a-InGaZnO$_{4}$ obtained at a quenching rate of 270 K ps⁻¹, Ga atom (with a share of the trapped electrons; neighbours O at 1.86, 1.87 and 1.88 Å; nearest metal Zn at 2.54 Å; 1.76 Å from the defect) at an O vacancy (charge 0; the missing O was bonded to 2 Ga and 1 Zn; nearest metals Zn at 1.6 Å, Ga at 1.8 Å, Ga at 1.8 Å, Zn at 3.2 Å and In at 3.4 Å) / LAK on r2SCAN geometries (remark: such values missed their lab check; a learned potential made the glass) / ⁷¹Ga quadrupole coupling C_Q (eQV_zz/h) -15.5 MHz / η (EFG) 0.61
amorphous Ga$_{2}$O$_{3}$ (a-Ga$_{2}$O$_{3}$), Ga atom (bonded to 4 O and 1 H; to 5 O without the defect; 1.85 Å from the defect) at an O vacancy holding one H (charge +1; as H on metal; the missing O was bonded to 3 Ga; nearest metals Ga at 1.8 Å, Ga at 1.8 Å, Ga at 2.6 Å, Ga at 3.1 Å and Ga at 3.4 Å) / r²SCAN (remark: such values missed their lab check; a learned potential made the glass) / ⁷¹Ga quadrupole coupling C_Q (eQV_zz/h) -13.7 MHz / η (EFG) 0.57
amorphous In-Ga-Zn-O (In:Ga:Zn = 4:1:1), Ga atom (bonded to 5 O; 3.02 Å from the defect) at an O vacancy holding one H (charge -1; as H on metal; the missing O was bonded to 3 In and 1 Ga; nearest metals In at 1.6 Å, In at 1.7 Å, In at 2.5 Å, In at 3.3 Å and In at 3.4 Å) / LAK on r2SCAN geometries (remark: such values missed their lab check; a learned potential made the glass; it may ionize in a larger cell; metals trap two of the electrons, and in HSE06 such forms are almost never as stable as charge +1; the sign means little, as η is near 1) / ⁷¹Ga quadrupole coupling C_Q (eQV_zz/h) 5.9 MHz
amorphous In-Ga-Zn-O (In:Ga:Zn = 1:3:2), Ga atom (bonded to 5 O; 3.13 Å from the defect) at interstitial H (charge -1; as a hydroxyl; nearest metals Zn at 2.4 Å, Zn at 2.5 Å, Zn at 2.8 Å, In at 2.9 Å and Ga at 2.9 Å) / r²SCAN (remark: such values missed their lab check; a learned potential made the glass; metals trap two of the electrons, and in HSE06 such forms are almost never as stable as charge +1; the sign means little, as η is near 1) / ⁷¹Ga quadrupole coupling C_Q (eQV_zz/h) -14.6 MHz / η (EFG) 0.99
amorphous gallium zinc oxide with an atomic Ga:Zn ratio of 5:1, Ga atom (bonded to 4 O; 3.76 Å from the defect) at interstitial H (charge +1; as a hydroxyl; nearest metals Ga at 2.4 Å, Zn at 2.4 Å, Ga at 2.6 Å, Ga at 3.1 Å and Ga at 3.2 Å) / r²SCAN (remark: such values missed their lab check; a learned potential made the glass) / ⁷¹Ga quadrupole coupling C_Q (eQV_zz/h) 22.4 MHz / η (EFG) 0.79
amorphous In-Ga-Zn-O (In:Ga:Zn = 1:4:1), Ga atom (bonded to 5 O; 3.74 Å from the defect) at an O vacancy (charge 0; the missing O was bonded to 1 In and 2 Ga; nearest metals Ga at 1.3 Å, Ga at 1.6 Å, In at 2.2 Å, In at 3.4 Å and Ga at 3.4 Å) / HSE06 on r2SCAN geometries (remark: such values missed their lab check; a learned potential made the glass) / ⁷¹Ga quadrupole coupling C_Q (eQV_zz/h) -10.2 MHz
amorphous In-Ga-Zn-O (In:Ga:Zn = 5:1:3), Ga atom (bonded to 4 O; 3.37 Å from the defect) at an O vacancy (charge +2; the missing O was bonded to 1 Ga and 2 Zn; nearest metals Zn at 2.4 Å, Zn at 2.5 Å, Ga at 2.7 Å, In at 2.9 Å and Ga at 3.4 Å) / LAK on r2SCAN geometries (remark: such values missed their lab check; a learned potential made the glass; the sign means little, as η is near 1) / ⁷¹Ga quadrupole coupling C_Q (eQV_zz/h) 14.5 MHz
amorphous indium gallium oxide with an atomic In:Ga ratio of 1:1, Ga atom (bonded to 4 O; 3.48 Å from the defect) at interstitial H (charge -1; as H on metal; nearest metals Ga at 1.7 Å, In at 2.0 Å, Ga at 3.3 Å, In at 3.3 Å and In at 3.4 Å) / HSE06 on r2SCAN geometries (remark: such values missed their lab check; a learned potential made the glass; usually not the lowest form at this charge) / ⁷¹Ga quadrupole coupling C_Q (eQV_zz/h) 21.4 MHz
amorphous In-Ga-Zn oxide (In:Ga:Zn = 1:1:2), Ga atom (bonded to 4 O; 3.05 Å from the defect) at an O vacancy (charge +2; the missing O was bonded to 1 In and 2 Ga; nearest metals In at 2.2 Å, Ga at 3.0 Å, Ga at 3.0 Å, Zn at 3.1 Å and Ga at 3.4 Å) / HSE06 on r2SCAN geometries (remark: such values missed their lab check; a learned potential made the glass; the sign means little, as η is near 1) / ⁷¹Ga quadrupole coupling C_Q (eQV_zz/h) -21.4 MHz
amorphous In-Ga-Zn oxide (In:Ga:Zn = 1:2:1), Ga atom (bonded to 4 O; 3.41 Å from the defect) at interstitial H (charge -1; as a hydroxyl; nearest metals Zn at 2.4 Å, Ga at 2.5 Å, Zn at 2.6 Å, Ga at 2.7 Å and Zn at 2.7 Å) / LAK on r2SCAN geometries (remark: such values missed their lab check; a learned potential made the glass; it may ionize in a larger cell; metals trap two of the electrons, and in HSE06 such forms are almost never as stable as charge +1) / ⁷¹Ga quadrupole coupling C_Q (eQV_zz/h) 21.7 MHz
amorphous In-Ga-Zn-O (In:Ga:Zn = 2:1:2), Ga atom (bonded to 5 O; 3.50 Å from the defect) at interstitial H (charge -1; as H on metal; nearest metals Zn at 1.8 Å, In at 1.8 Å, Zn at 3.0 Å, Ga at 3.0 Å and In at 3.0 Å) / LAK on r2SCAN geometries (remark: such values missed their lab check; a learned potential made the glass; usually not the lowest form at this charge; includes a lasting rearrangement of the glass) / ⁷¹Ga quadrupole coupling C_Q (eQV_zz/h) 10.7 MHz
amorphous In-Ga-Zn oxide (In:Ga:Zn = 3:1:2), Ga atom (bonded to 5 O at 1.81 to 2.11 Å), defect-free, quenched sample 2 / r²SCAN (remark: such values missed their lab check; a learned potential made the glass) / ⁷¹Ga quadrupole coupling C_Q (eQV_zz/h) -24.3 MHz / η (EFG) 0.43
amorphous In-Ga-Zn-O (In:Ga:Zn = 2:2:1), Ga atom (bonded to 4 O at 1.80 to 1.86 Å), quenched sample no. 6, free of defects / HSE06 on r2SCAN geometries (remark: such values missed their lab check; a learned potential made the glass) / ⁷¹Ga quadrupole coupling C_Q (eQV_zz/h) -17.1 MHz
amorphous In-Ga-Zn oxide (In:Ga:Zn = 1:3:6), Ga atom (bonded to 4 O; 2.40 Å from the defect) at interstitial H (charge +1; as a hydroxyl; nearest metals Ga at 2.4 Å, Zn at 2.4 Å, Zn at 2.6 Å, Ga at 3.2 Å and Zn at 3.4 Å) / r²SCAN (remark: such values missed their lab check; a learned potential made the glass; the sign means little, as η is near 1) / ⁷¹Ga quadrupole coupling C_Q (eQV_zz/h) 29.2 MHz / η (EFG) 0.97
amorphous Ga-Zn oxide (Ga:Zn = 1:5), Ga atom (bonded to 4 O at 1.78 to 1.97 Å), defect-free, quenched sample 1 / LAK on r2SCAN geometries (remark: such values missed their lab check; a learned potential made the glass) / ⁷¹Ga quadrupole coupling C_Q (eQV_zz/h) 26.9 MHz
amorphous In-Ga-Zn-O (In:Ga:Zn = 3:2:1), Ga atom (bonded to 4 O at 1.83 to 1.86 Å), quenched sample no. 2, free of defects / LAK on r2SCAN geometries (remark: such values missed their lab check; a learned potential made the glass; the sign means little, as η is near 1) / ⁷¹Ga quadrupole coupling C_Q (eQV_zz/h) -10.9 MHz